Simulation summary

compound; symmetry; method; remark; computed energy gap [eV]
Zr3O3N2; Cmcm; r²SCAN; -; 3.3
BaSrGeO4; #19; r²SCAN; -; 4.8
NiV2Te2O10; #2; r²SCAN+U; -; 2.2
monoclinic lithium sulfate; -; r²SCAN; -; 6.9
calcite-type cadmium carbonate; -; r²SCAN; -; 3.5
BiAsSe3; #11; r²SCAN+rVV10; -; 0.5
LaAgOTe; #129; r²SCAN; -; 2.0
BaCo2(PO4)2; P-3; r²SCAN+U; -; 4.0
Y3AsO7; #63; r²SCAN; -; 3.5
KNdSiS4; #4; r²SCAN+rVV10; 4f levels left out; 3.0
TlCr2V3S8; Cm; r²SCAN; -; 0.5
Ag2SiS3; Cc; r²SCAN; -; 1.8
LiInRh4O8; #216; r²SCAN; -; 0.9
ScNi3Ga2; #194; r²SCAN; -; 0.0
LaCo3O6; #12; r²SCAN+U; -; 2.8
NiMn2O8; #147; r²SCAN+U+rVV10; -; 1.4